Computed values

Crystal  Space group  System  Functional  Remark  Result
(10-10)-oriented Ag3ScZn2 surface  P6_3/mmc, hexagonal  film thickness 3.9 Å  GGA-PBEsol  doubtful  density of states within about 0.2 eV of the Fermi level 0.614 states/eV per atom
Y4Rh2Au  R-3m  -  optB88-vdW  -  density of states within about 0.2 eV of the Fermi level 0.698 states/eV per atom
(001)-oriented Cu8Ni surface  I4/mmm, tetragonal  film thickness 7.1 Å  GGA-PBEsol  doubtful  density of states within about 0.2 eV of the Fermi level 0.383 states/eV per atom
(110)-oriented Au2GaZr surface  Fm-3m, cubic  film thickness 9.3 Å  r2SCAN+rVV10+SOC  -  density of states within about 0.2 eV of the Fermi level 0.644 states/eV per atom
(100)-oriented Ge2Ir2Nd surface  P4/nmm, tetragonal  film thickness 4.2 Å  GGA-PBEsol  -  density of states within about 0.2 eV of the Fermi level 1.233 states/eV per atom; spin polarisation near the Fermi level 60.67 %; largest spin moment on one atom 3.065 μB
TiVGe  P4/nmm  (100) surface, 10.6 Å film  HSE  -  density of states within about 0.2 eV of the Fermi level 0.594 states/eV per atom
(110)-oriented IrMoTaTi surface  F-43m, cubic  film thickness 8.9 Å  BEEF-vdW  -  density of states within about 0.2 eV of the Fermi level 0.733 states/eV per atom
Pt8Ru  I4/mmm, tetragonal  -  GGA-PBEsol  -  density of states within about 0.2 eV of the Fermi level 1.793 states/eV per atom; shear modulus (Hill average) 88.61 GPa; Young's modulus (Hill average) 241.6 GPa; elastic constant C11 412.8 GPa; elastic constant C12 218.8 GPa; elastic constant C13 248.8 GPa
Sc2SnZn2  P4/mbm, tetragonal  -  r²SCAN  doubtful  density of states within about 0.2 eV of the Fermi level 0.425 states/eV per atom
ordered Rb0.5K0.5N2  C2/m, monoclinic  -  DFT-LDA  -  density of states within about 0.2 eV of the Fermi level 0.549 states/eV per atom
BaPdIn  P-62m  (10-10) surface, 6.7 Å film  HSE  doubtful  density of states within about 0.2 eV of the Fermi level 0.482 states/eV per atom
(010)-oriented CuGaZr surface  Pnma, orthorhombic  film thickness 6.2 Å  r2SCAN+rVV10  -  density of states within about 0.2 eV of the Fermi level 0.869 states/eV per atom
(110)-oriented CuPtTaZn surface  F-43m, cubic  film thickness 13.0 Å  OFR2  -  density of states within about 0.2 eV of the Fermi level 0.597 states/eV per atom
(10-10)-oriented Ni3Sn-type InTi3 surface  -  film thickness 10.1 Å  r²SCAN  -  density of states within about 0.2 eV of the Fermi level 1.379 states/eV per atom
(010)-oriented Mo3Nb2Ta surface  Amm2, orthorhombic  film thickness 9.6 Å  r2SCAN+SOC  -  density of states within about 0.2 eV of the Fermi level 0.971 states/eV per atom
(10-10)-oriented AuCuPt2 surface  R-3m, rhombohedral  film thickness 8.0 Å  HSE  -  density of states within about 0.2 eV of the Fermi level 0.428 states/eV per atom